Simulation summary

Calculations on o-ZrO2 (Pca2₁, polar) (epitaxially strained to the (011) plane of the polar phase at -3% biaxial strain, in its own lowest-energy orientation) with HSE06 on r2SCAN+rVV10 geometries (remark: not checked against measurements) yield an energy referenced to the polar Pca21 film of 0.0 meV per formula unit. With PBEsol on r2SCAN geometries, we obtain for Ta_i in amorphous Si3N4 (Fermi level at the middle of the band gap) (remark: not checked against measurements; a learned potential made the glass; the guest binds to a flaw of the glass in some cells) an energetically favored charge state of 1 e. With optB88-vdW//rev-vdW-DF2, we obtain for the reaction Mo(PhEt)2* → Mo(cyclo[C(CHCH3)CHCHCHCHCH])(PhEt)* + H* on Mo(321) precovered with 9.0 NH per nm² (1.67 nm² cell, PhEt: ethylbenzene) (remark: the same calculation in rev-vdW-DF2 missed its lab check on clean surfaces' barriers; the layer rearranges into a higher form than its reference, and a lower one may exist; the search may have missed a lower arrangement of the layer) an E_a from the adsorbed reactant of 1.73 eV and an E_TS − E(gas-phase reactant) of 0.83 eV. Calculations on the reaction ScCp2Cl(g) + 19/4 [AlH(CH3)2]2(g) → Al3Sc(s) + 2 AlCp(g) + 7/2 Al(CH3)3(g) + AlCl(g) + 1/2 H2(g) + 17/2 CH4(g) with CCSD(T) with measured sublimation enthalpies and rev-vdW-DF2's formation energy of the solid yield an enthalpy of reaction at 298 K of 2.67 eV. With r2SCAN+rVV10//rev-vdW-DF2, we obtain for the reaction Al(CH3)3* → Al(CH3)2* + CH3* on Al-terminated RuAl(100) precovered with 2.5 (EtCp) per nm² (periodic surface cell of 1.61 square nanometres) (remark: the same calculation in rev-vdW-DF2 missed its lab check on clean surfaces' barriers; the barrier may be far too high, as the path may not begin at the reactant's lowest pose; the saddle has no imaginary mode on a rigid slab; the layer rearranges into a higher form than its reference, and a lower one may exist; the search may have missed a lower arrangement of the layer) an E_a from the adsorbed reactant of 0.81 eV. With LAK on r2SCAN geometries, we obtain for AlSb (F-43m) with Si on 6.25% of the Al sites (1.1×10²¹ cm⁻³) (periodic array of neutral dopants, at the undoped r2SCAN+rVV10 lattice, no spin-orbit coupling) (remark: not checked against measurements; its carriers are neither clearly free nor bound) an energy shift of the top of the valence band on doping, with the cores of the host atoms lined up of -0.050 eV, a fraction of spectral weight preserved at the valence band edge of 99 %, a Si character at the top of the valence band of 0.8 % and a spin splitting at the top of the valence band (E_minority − E_majority) of 0.013 eV. With rev-vdW-DF2//r2SCAN+rVV10, we obtain for the reaction HI(g) → I(surface) + 1/2 H2(g) on initially clean Ru(10-10) after adsorption of 8.7 I atoms per nm² (in-plane supercell area: 0.92 nm2) (remark: r2SCAN+rVV10 missed its lab check; its electronic state is in doubt; r2SCAN+rVV10's magnetism here may be an artefact) an average reaction energy from zero to this coverage of -1.93 eV. With r2SCAN meta-GGA, we obtain for an O atom (bonded to 1 In, 2 Ga and 1 Zn; 3.21 Å from the defect) at an O vacancy (charge 0; the missing O was bonded to 1 In and 2 Ga; nearest metals Ga at 1.6 Å, Ga at 1.6 Å, In at 2.9 Å, Ga at 3.1 Å and Zn at 3.1 Å) in amorphous 1:2:1 indium-gallium-zinc oxide (remark: not checked against measurements; a learned potential made the glass; with the core hole its sign may differ) an initial-state O 1s core-level binding energy shift relative to the O average in the defect-free film of 0.71 eV and an initial-state O 1s core-level shift (CLS) from the same atom's binding energy in the pristine structure of -0.09 eV. With TASK on r2SCAN geometries, we obtain for α-Ga2O3 (R-3c) with Cl on 2.08% of the O sites (1.3×10²¹ cm⁻³) (periodic array of neutral dopants, at the undoped r2SCAN lattice, no spin-orbit coupling) (remark: the same calculation in HSE06 missed its lab check) a calculated band-gap change ΔE_g for jellium electron doping of the pure host to the same carrier concentration of -0.036 eV, an optical effective mass for the same electron doping modelled by a uniform neutralising background instead of dopants of 0.445 m0 and a Drude plasma frequency of the pristine host with the same electron concentration and a uniform compensating background of 2.00 eV. Calculations on an O atom (bonded to 1 In and 3 Zn at 1.94 to 2.24 Å) in amorphous In-Zn oxide (In:Zn = 2:1) (defect-free, quenched sample 4) with r2SCAN with semicore states (remark: such values missed their lab check; a learned potential made the glass; the sign means little, as η is near 1) yield a ¹⁷O C_Q of -2.29 MHz. With r2SCAN molecular dynamics, we obtain for the recoil ejection of HfF from the surface of initially bare amorphous HfO2, then modified (O replaced by 2 F: 2.5 per nm²) (kick along the outward normal to the group HfF as a whole, which has 2 Hf-O and 2 Hf-F bonds to the surface and whose Hf lies 1.83 Å below the highest atom, 1.19 nm² cell at 0 K, one trajectory after a recoil of 17.18 eV) (remark: a learned potential made the glass) a ΔE_pot(t = 144.86 fs) of 10.05 eV and a ΔE_pot(t = 177.14 fs) of 11.12 eV. Calculations on the band of the bend of OH bonded to Si (the highest in wavenumber of 3 such; one mode per cell) at the reacting site before the step O-H* + O-Hf(OH)3* → (O)2Hf(OH)2* + H2O (earlier: HfCl4 binds at O-H and loses Cl as HCl, then H2O replaces the grafted group's Cl with OH, releasing HCl (three times)) on amorphous SiO2 with 4.1 OH/nm² (slab model with a cell area of 1.5 nm²) with DFT (PBEsol) (remark: not checked against measurements; one small patch, and a learned potential made the glass; rough, from few k-points) yield an absolute IR intensity A per cell (E ∥ surface, both directions summed) of 39 km/mol. With rev-vdW-DF2, we obtain for Hf(NH3)Cl4(ads) → Hf(NH3)Cl3(ads) + Cl(ads) on HfN(100) with mixed Hf/N termination (remark: this method puts whole depositions too far uphill) a reaction energy with each species adsorbed separately of 0.76 eV. Calculations on an O atom (of a hydroxyl; neighbours Ga at 1.88 Å (which has 5 O), Zn at 2.12 Å (4 O); H at 0.970 Å; 0.97 Å from the defect) at interstitial H (charge +1; as a hydroxyl; nearest metals Ga at 2.4 Å, Zn at 2.7 Å, Ga at 2.8 Å, Zn at 2.8 Å and Ga at 3.4 Å) in amorphous ternary oxide containing gallium and zinc in a mole ratio of 1 to 1 (smeared by 1 eV, energy axis anchored to the peak position measured for ZnO) with r2SCAN with half a core hole (remark: such values missed their lab check; a learned potential made the glass) yield an O K-edge absorption threshold (taken at a cross-section of 0.25 Mb) of 534.25 eV, a centre of gravity of the oxygen K-edge X-ray absorption spectrum over 528–548 eV of 540.00 eV, an O K-edge XAS peak position (1st of 2 peaks) of 538.2 eV and an O K-edge XAS peak position (peak 2 of 2) of 540.3 eV. With LAK on r2SCAN geometries, we obtain for an O atom (bonded to 1 In and 3 Ga; 3.32 Å from the defect) at interstitial H (charge +1; as a hydroxyl; nearest metals Zn at 2.5 Å, Ga at 2.5 Å, Ga at 2.6 Å, Zn at 2.6 Å and Ga at 2.7 Å) in amorphous In-Ga-Zn oxide (In:Ga:Zn = 1:4:1) (remark: such values missed their lab check; a learned potential made the glass) a ¹⁷O C_Q of 3.83 MHz. Calculations on the F–H complex (F_O–H_i) in θ-aluminum oxide [C2/m] (charge +1, spin 1/2, on the O site with 3 Al at a mean 1.83 Å, about C1 symmetry, nucleus: F with 3 Al at 1.86 to 2.13 Å, part of the defect, 2.19 Å from the atom with the most spin) with HSE06 hybrid DFT (remark: this charge is never the stable one; in a test radical the isotropic part was over 25% off the all-electron value) yield an isotropic ¹⁹F hyperfine coupling constant of 354 MHz and an axial component b of the fluorine-19 hyperfine interaction (A∥ = a_iso + 2b) of 46.7 MHz. With rev-vdW-DF2, we obtain for OH on the bare ZrN(100) surface (0.73 intact molecules per nm²) (remark: the same calculation in r2SCAN+rVV10 missed its lab check; the program warned about an electronic state) an adsorption energy (negative if bound) of -4.59 eV. With HISS, we obtain for an O vacancy near the interface of orthorhombic HfO2(100) on amorphous SiO2 (5.9 Å into the amorphous SiO2 from interface 2, at a site bonded to 2 Si) (remark: one site in one model; a metastable level in HSE06; the same calculation in HSE06 missed its lab check) a (+2/+1) charge transition level above the VBM of orthorhombic HfO2 of 2.97 eV and a (+1/0) charge transition level above the VBM of orthorhombic HfO2 of 1.32 eV. With transition-state theory with Eckart tunneling on PW6B95-D3(BJ)//ωB97X-D3(BJ), we obtain for the gas-phase ligand exchange NiCp(NO) + Al(CH3)3 → Ni(CH3)(NO) + Al(CH3)2Cp (remark: not checked against measurements; in ωB97M-V at 300 °C it's limited by the products' separation, so only an upper bound; spin-contaminated; overstated, as the saddle lies below the reactants) a log10 k at 100 °C (high-pressure limit, k in cm³ molecule⁻¹ s⁻¹) of -27.2, a log10 k at 200 °C (high-pressure limit, k in cm³ molecule⁻¹ s⁻¹) of -23.1, a log10 k at 300 °C (high-pressure limit, k in cm³ molecule⁻¹ s⁻¹) of -20.4 and a log10 k at 400 °C (high-pressure limit, k in cm³ molecule⁻¹ s⁻¹) of -18.5. Calculations on Co on Si's site in Si2N2O [Cmc21] (charge 0, spin 5/2, about C1 symmetry, nucleus: N with 2 Si at 1.72 Å and 1 Co at 1.81 Å, 1.81 Å from the atom with the most spin) with PBEsol on HSE06 geometries yield a ¹⁴N isotropic hyperfine coupling constant of 6.33 MHz, a dipolar hyperfine coupling T of ¹⁴N (A∥ = A_iso + 2T) of -1.92 MHz, a quadrupolar coupling constant C_Q for nitrogen-14 of -0.40 MHz and a local spin population from Voronoi analysis of 0.442 electrons. With HSE06 on r2SCAN geometries, we obtain for a Zn atom (bonded to 4 O; 3.35 Å from the defect) at an O vacancy holding one H (charge -1; as H on metal; the missing O was bonded to 1 In and 2 Zn; nearest metals Zn at 1.7 Å, Zn at 1.9 Å, In at 2.1 Å, Zn at 3.3 Å and Zn at 3.5 Å) in amorphous In-Zn oxide (In:Zn = 1:1) (remark: such values missed their lab check; a learned potential made the glass; it may ionize in a larger cell; metals trap two of the electrons, and in HSE06 such forms are almost never as stable as charge +1) a ⁶⁷Zn quadrupolar coupling constant C_Q of 26.5 MHz. With rev-vdW-DF2, we obtain for the band of the Mo-Cl stretch of Cl bonded to Mo (mixed with the wag of NH2 bonded to Si; motion of the slab's own bonds; 2 modes per cell) at the reacting site after the step N-H* + MoO2Cl2 → N-MoO2Cl* + HCl on Si(100)-(2×1), with one NH2 and one H on each dimer, and every NH2 on the same side of the row (1.2 nm² cell) (remark: the product may have lower forms) a d_avg of the bonds involved in the stretching mode of 2.287 angstrom. With r2SCAN+rVV10, we obtain for the reaction SiH2Cl2(g) + NH2* → NH(SiH2Cl)* + HCl(g) (exchange with a surface group; the two bonds swap partners) at a surface Al atom on otherwise clean AlN(10-10) (a neighbouring N bears H, 1.23 nm² cell) (remark: the reference surface relaxed to a lower form; the surface rearranged as it relaxed) a length of the newly formed Si–N bond in the product of 1.67 angstrom. Calculations on the ligand transfer F* + Ga(NMe2)3 → NMe2* + GaF(NMe2)2, which hands NMe2 to a top Al atom (originally bonded to 5 F) on α-AlF3(01-12) at its fivefold site (1.92 nm² cell) with r2SCAN+rVV10 (remark: the saddle may be that of another motion) yield a ΔE_ZPE for the barrier measured from the adsorbed state of -0.07 eV and a ZPE correction to the transition-state energy (vs. separated reactants) of 0.02 eV. Calculations on the Mg–O complex (MgIn–OP) in cubic indium(III) phosphide [F-43m] (in the q = 0 charge state) with r2SCAN meta-GGA (remark: such values missed their lab check, which had only other elements; one k-point can split like atoms by about 0.3 eV) yield an initial-state In 3d core-level shift ΔE_B with respect to the perfect crystal for the atom at 2.8 Å from the defect centre of 0.72 eV, an In 3d ΔBE (initial state, defective minus perfect crystal, 2-atom average at 2.9 Å from the defect center) of 0.72 eV, a P 2p ΔBE (initial state, defective minus perfect crystal, 3-atom average at 3.2 Å from the defect center) of -0.42 eV, a P 2p ΔBE (initial state, defective minus perfect crystal, 5-atom average at 4.2 Å from the defect center) of 0.08 eV, an In 3d ΔBE (initial state, defective minus perfect crystal, 2-atom average at 4.4 Å from the defect center) of -0.14 eV and a P 2p ΔBE (initial state, defective minus perfect crystal, 3-atom average at 5.0 Å from the defect center) of 0.13 eV. With r2SCAN meta-GGA, we obtain for an O atom (bonded to 1 In and 2 Ga; 3.66 Å from the defect) at interstitial H (charge +1; as a hydroxyl; nearest metals Ga at 2.3 Å, Ga at 2.5 Å, Ga at 2.7 Å, In at 2.9 Å and In at 3.1 Å) in amorphous ternary oxide containing indium and gallium in a mole ratio of 1 to 5 (remark: not checked against measurements; a learned potential made the glass; without the cell's charged background, about 0.2 eV higher per unit of positive charge; with the core hole its sign may differ) an initial-state O 1s core-level binding energy shift relative to the O average in the defect-free film of 0.26 eV and an initial-state O 1s core-level shift (CLS) from the same atom's binding energy in the pristine structure of -0.03 eV. Calculations on one Mn atom on free-standing pristine monolayer 1H-WSe2, at 6% biaxial tension (where it lands, in a periodic sheet of 81 atoms) with r2SCAN+rVV10 (remark: the spin state depends on the k-mesh) yield a HOMO energy relative to the vacuum level on the atom's side of -4.54 eV and a LUMO energy relative to the vacuum level on the atom's side of -4.42 eV. Calculations on Si on Ga's site next to Zn on Ga's site in beta-Ga2O3 [C2/m] (charge +1, spin 1/2, on the Ga site with 4 O at a mean 1.84 Å and the Ga site with 4 O at a mean 1.84 Å, about C1 symmetry, nucleus: Zn with 4 O at 1.88 to 2.02 Å, part of the defect, 2.02 Å from the atom with the most spin) with DD-PBE0 on HSE06 geometries yield a ⁶⁷Zn quadrupolar coupling constant C_Q of -27.5 MHz and a local spin population from Voronoi analysis of 0.002 electrons. Calculations on an In atom (bonded to 5 O and 1 H; to 6 O without the defect; 2.09 Å from the defect) at an O vacancy holding two H (charge +2; as one H on metal and a hydroxyl; the missing O was bonded to 3 In and 1 Zn; nearest metals In at 2.2 Å, In at 2.4 Å, Zn at 2.5 Å, In at 3.1 Å and In at 3.2 Å) in amorphous 1:3:6 indium-gallium-zinc oxide with HSE06 on r2SCAN geometries (remark: such values missed their lab check, which had only other elements; a learned potential made the glass) yield a quadrupole coupling constant C_Q of ¹¹⁵In of 222 MHz. With r2SCAN-D4//ωB97X-D3(BJ), we obtain for the gas-phase ion-pair formation e⁻ + GeF(hmds) → GeF⁻ + hmds⁺ (rearranged) + e⁻ (hmds: bis(trimethylsilyl)amido) (remark: not checked against measurements) a thermochemical threshold at 0 K of 8.54 eV. With binary-encounter-Bethe (BEB) theory on G0W0 levels//ωB97X-D3(BJ), we obtain for gaseous Ga(C5Me5)Me (name: methyl(pentamethylcyclopentadienyl)gallium) (remark: this method missed its lab check) a total electron-impact ionization cross section at the peak of 34.3 Å². Calculations on an O atom (bonded to 3 Ga at 1.78 to 1.96 Å) in amorphous ternary oxide containing gallium and zinc in a mole ratio of 2 to 1 (pristine, quenched model 8) with r2SCAN with semicore states (remark: such values missed their lab check; a learned potential made the glass) yield a ¹⁷O C_Q of 4.91 MHz.